Calculated properties

Task: estimate the r2SCAN+rVV10 result for K5BaNbAs4 (Cc).
Answer: absolute value of eQV_zz/h at the niobium nucleus 9.43 MHz and highest-frequency Nb NQR line 1.46 MHz

Q: What does r²SCAN give for Mg2IrAg2 (I4/mmm)?
A: The heat of formation is -0.25 eV atom⁻¹.